[DFT-r2SCAN] a-InGaZnO4 model prepared by cooling at 3 K/ps, Zn atom (bonded to 4 O; to 5 O without the defect; 2.46 Å from the defect) at an O vacancy holding two H (charge 0; as two H on metals; the missing O was bonded to 1 In, 1 Ga and 2 Zn; nearest metals Ga at 1.9 Å, Zn at 2.2 Å, In at 2.4 Å, Zn at 2.5 Å and Ga at 3.5 Å) (remark: not checked against measurements; a learned potential made the glass; with the core hole its sign may differ): initial-state contribution to the Zn 1s binding energy shift from the average over Zn atoms in the defect-free film = 0.17 eV, initial-state ΔBE(Zn 1s) vs. the same atom without the defect = 0.32 eV
[DFT-r2SCAN] amorphous InGaZnO_x (In/Ga/Zn molar ratio 1/3/6), Zn atom (bonded to 3 O; 2.50 Å from the defect) at interstitial H (charge -1; as a hydroxyl; nearest metals Zn at 2.5 Å, Zn at 2.5 Å, Zn at 2.6 Å, Zn at 2.8 Å and Zn at 3.0 Å) (remark: not checked against measurements; a learned potential made the glass; it may ionize in a larger cell; metals trap two of the electrons, and in HSE06 such forms are almost never as stable as charge +1; without the cell's charged background, about 0.2 eV higher per unit of positive charge; with the core hole its sign may differ): initial-state contribution to the Zn 1s binding energy shift from the average over Zn atoms in the defect-free film = -0.12 eV, initial-state ΔBE(Zn 1s) vs. the same atom without the defect = -0.38 eV
[DFT-r2SCAN] amorphous InGaZnO_x (In/Ga/Zn molar ratio 1/2/1), Zn atom (bonded to 4 O; 3.99 Å from the defect) at an O vacancy (charge 0; the missing O was bonded to 3 Ga; nearest metals Ga at 1.6 Å, Ga at 1.6 Å, Ga at 2.4 Å, Ga at 3.2 Å and Zn at 3.4 Å) (remark: not checked against measurements; a learned potential made the glass; with the core hole its sign may differ): initial-state contribution to the Zn 1s binding energy shift from the average over Zn atoms in the defect-free film = 0.08 eV, initial-state ΔBE(Zn 1s) vs. the same atom without the defect = 0.03 eV
[DFT-r2SCAN] amorphous oxide of Ga and Zn in the atomic ratio 1:2, Zn atom (bonded to 4 O; 2.36 Å from the defect) at an O vacancy (charge +2; the missing O was bonded to 4 Zn; nearest metals Zn at 2.1 Å, Zn at 2.4 Å, Zn at 2.5 Å, Zn at 2.9 Å and Ga at 3.0 Å) (remark: not checked against measurements; a learned potential made the glass; includes a lasting rearrangement of the glass; without the cell's charged background, about 0.2 eV higher per unit of positive charge; with the core hole its sign may differ): initial-state contribution to the Zn 1s binding energy shift from the average over Zn atoms in the defect-free film = 0.18 eV, initial-state ΔBE(Zn 1s) vs. the same atom without the defect = 0.35 eV
[DFT-r2SCAN] amorphous oxide of In and Zn in the atomic ratio 1:5, Zn atom (bonded to 4 O; 2.51 Å from the defect) at interstitial H (charge -1; as a hydroxyl; nearest metals Zn at 2.4 Å, Zn at 2.5 Å, Zn at 2.5 Å, Zn at 2.5 Å and Zn at 2.6 Å) (remark: not checked against measurements; a learned potential made the glass; it may ionize in a larger cell; metals trap two of the electrons, and in HSE06 such forms are almost never as stable as charge +1; without the cell's charged background, about 0.2 eV higher per unit of positive charge; with the core hole its sign may differ): initial-state contribution to the Zn 1s binding energy shift from the average over Zn atoms in the defect-free film = 0.11 eV, initial-state ΔBE(Zn 1s) vs. the same atom without the defect = -0.14 eV
[DFT-r2SCAN] amorphous In-Ga-Zn oxide (In:Ga:Zn = 1:1:4), Zn atom (neighbours O at 1.84, 1.88 and 1.90 Å; nearest metal Zn at 2.79 Å; 2.88 Å from the defect) at interstitial H (charge +1; as a hydroxyl; nearest metals Zn at 2.3 Å, Ga at 2.5 Å, Zn at 2.5 Å, In at 2.6 Å and Zn at 2.9 Å) (remark: not checked against measurements; a learned potential made the glass; includes a lasting rearrangement of the glass; without the cell's charged background, about 0.2 eV higher per unit of positive charge; with the core hole its sign may differ): initial-state contribution to the Zn 1s binding energy shift from the average over Zn atoms in the defect-free film = 0.93 eV, initial-state ΔBE(Zn 1s) vs. the same atom without the defect = 0.94 eV
[DFT-r2SCAN] amorphous InGaZnO_x (In/Ga/Zn molar ratio 2/1/1), Zn atom (neighbours O at 1.91, 1.92, 1.94 and 2.04 Å; nearest metal Zn at 2.86 Å; 2.08 Å from the defect) at an O vacancy (charge +2; the missing O was bonded to 3 In and 1 Zn; nearest metals Zn at 2.1 Å, In at 2.2 Å, In at 2.8 Å, In at 2.9 Å and Ga at 3.1 Å) (remark: not checked against measurements; a learned potential made the glass; includes a lasting rearrangement of the glass; without the cell's charged background, about 0.2 eV higher per unit of positive charge; with the core hole its sign may differ): initial-state contribution to the Zn 1s binding energy shift from the average over Zn atoms in the defect-free film = 0.48 eV, initial-state ΔBE(Zn 1s) vs. the same atom without the defect = 0.77 eV
[DFT-r2SCAN] amorphous InGaZnO_x (In/Ga/Zn molar ratio 4/1/1), Zn atom (bonded to 4 O; 2.71 Å from the defect) at an O vacancy holding two H (charge +2; as one H on metal and a hydroxyl; the missing O was bonded to 3 In and 1 Ga; nearest metals In at 2.2 Å, In at 2.2 Å, In at 2.3 Å, Ga at 2.4 Å and In at 3.1 Å) (remark: not checked against measurements; a learned potential made the glass; without the cell's charged background, about 0.2 eV higher per unit of positive charge; with the core hole its sign may differ): initial-state contribution to the Zn 1s binding energy shift from the average over Zn atoms in the defect-free film = 0.14 eV, initial-state ΔBE(Zn 1s) vs. the same atom without the defect = 0.17 eV
[DFT-r2SCAN] amorphous InGaZnO_x (In/Ga/Zn molar ratio 1/1/2), Zn atom (bonded to 5 O; 3.59 Å from the defect) at an O vacancy (charge +2; the missing O was bonded to 2 Ga and 1 Zn; nearest metals Ga at 2.1 Å, Zn at 2.4 Å, Zn at 3.1 Å, Ga at 3.2 Å and Zn at 3.5 Å) (remark: not checked against measurements; a learned potential made the glass; without the cell's charged background, about 0.2 eV higher per unit of positive charge; with the core hole its sign may differ): initial-state contribution to the Zn 1s binding energy shift from the average over Zn atoms in the defect-free film = -0.04 eV, initial-state ΔBE(Zn 1s) vs. the same atom without the defect = 0.20 eV
[DFT-r2SCAN] amorphous In-Ga-Zn oxide (In:Ga:Zn = 3:1:1), Zn atom (bonded to 4 O; 3.46 Å from the defect) at an O vacancy holding two H (charge 0; as two H on metals; the missing O was bonded to 1 In and 3 Zn; nearest metals Zn at 1.9 Å, Zn at 2.1 Å, In at 2.1 Å, Zn at 2.8 Å and Zn at 3.3 Å) (remark: not checked against measurements; a learned potential made the glass; with the core hole its sign may differ): initial-state contribution to the Zn 1s binding energy shift from the average over Zn atoms in the defect-free film = 0.38 eV, initial-state ΔBE(Zn 1s) vs. the same atom without the defect = 0.48 eV
[DFT-r2SCAN] amorphous InGaZnO_x (In/Ga/Zn molar ratio 10/1/1), Zn atom (bonded to 5 O; 2.29 Å from the defect) at interstitial H (charge -1; as a hydroxyl; nearest metals Zn at 2.3 Å, Ga at 2.4 Å, In at 2.6 Å, In at 2.6 Å and In at 2.9 Å) (remark: not checked against measurements; a learned potential made the glass; it may ionize in a larger cell; metals trap two of the electrons, and in HSE06 such forms are almost never as stable as charge +1; includes a lasting rearrangement of the glass; without the cell's charged background, about 0.2 eV higher per unit of positive charge; with the core hole its sign may differ): initial-state contribution to the Zn 1s binding energy shift from the average over Zn atoms in the defect-free film = 0.01 eV, initial-state ΔBE(Zn 1s) vs. the same atom without the defect = 0.37 eV
[DFT-r2SCAN] amorphous oxide of Ga and Zn in the atomic ratio 1:1, Zn atom (bonded to 5 O; 3.25 Å from the defect) at an O vacancy holding one H (charge -1; as H on metal; the missing O was bonded to 2 Ga and 2 Zn; nearest metals Zn at 1.9 Å, Ga at 2.1 Å, Ga at 2.1 Å, Zn at 2.2 Å and Zn at 3.2 Å) (remark: not checked against measurements; a learned potential made the glass; metals trap two of the electrons, and in HSE06 such forms are almost never as stable as charge +1; without the cell's charged background, about 0.2 eV higher per unit of positive charge; with the core hole its sign may differ): initial-state contribution to the Zn 1s binding energy shift from the average over Zn atoms in the defect-free film = -0.01 eV, initial-state ΔBE(Zn 1s) vs. the same atom without the defect = 0.33 eV
[DFT-r2SCAN] amorphous InGaZnO_x (In/Ga/Zn molar ratio 4/2/3), Zn atom (neighbours O at 1.93, 1.98, 1.99 and 2.02 Å; nearest metal Zn at 3.08 Å), defect-free, quenched sample 3 (remark: not checked against measurements; a learned potential made the glass): initial-state contribution to the Zn 1s binding energy shift from the average over Zn atoms in the defect-free film = -0.40 eV
[DFT-r2SCAN] amorphous oxide of Ga and Zn in the atomic ratio 5:1, Zn atom (with a share of the trapped electrons; neighbours O at 2.03, 2.03 and 2.04 Å; nearest metal Ga at 2.40 Å; 2.83 Å from the defect) at interstitial H (charge -1; as a hydroxyl; nearest metals Ga at 2.4 Å, Ga at 2.6 Å, Ga at 2.6 Å, Ga at 2.8 Å and Zn at 2.8 Å) (remark: not checked against measurements; a learned potential made the glass; it may ionize in a larger cell; metals trap two of the electrons, and in HSE06 such forms are almost never as stable as charge +1; includes a lasting rearrangement of the glass; without the cell's charged background, about 0.2 eV higher per unit of positive charge; with the core hole its sign may differ): initial-state contribution to the Zn 1s binding energy shift from the average over Zn atoms in the defect-free film = 0.36 eV, initial-state ΔBE(Zn 1s) vs. the same atom without the defect = -0.19 eV
[DFT-r2SCAN] amorphous InGaZnO_x (In/Ga/Zn molar ratio 5/1/6), Zn atom (bonded to 4 O; 3.67 Å from the defect) at interstitial H (charge -1; as H on metal; nearest metals In at 1.9 Å, In at 2.0 Å, In at 2.2 Å, Zn at 2.9 Å and In at 3.5 Å) (remark: not checked against measurements; a learned potential made the glass; usually not the lowest form at this charge; includes a lasting rearrangement of the glass; without the cell's charged background, about 0.2 eV higher per unit of positive charge; with the core hole its sign may differ): initial-state contribution to the Zn 1s binding energy shift from the average over Zn atoms in the defect-free film = -0.01 eV, initial-state ΔBE(Zn 1s) vs. the same atom without the defect = -0.04 eV
[DFT-r2SCAN] amorphous In-Zn oxide (In:Zn = 1:2), Zn atom (bonded to 4 O; 3.00 Å from the defect) at an O vacancy holding two H (charge 0; as two H on metals; the missing O was bonded to 4 In; nearest metals In at 2.3 Å, In at 2.6 Å, In at 2.6 Å, In at 2.8 Å and Zn at 3.0 Å) (remark: not checked against measurements; a learned potential made the glass; with the core hole its sign may differ): initial-state contribution to the Zn 1s binding energy shift from the average over Zn atoms in the defect-free film = -0.26 eV, initial-state ΔBE(Zn 1s) vs. the same atom without the defect = -0.06 eV